DFT results

When CuNiO2 in P63/mmc is calculated with r²SCAN+U, the real part of the dielectric function at 633 nm is -0.39 and the imaginary relative permittivity (2nk) at 633 nm is 5.2. We ran DFT (r2SCAN) on BaPb in Cmcm and found that its real part of the dielectric function at 633 nm is 7.9 and its imaginary relative permittivity (2nk) at 633 nm is 16.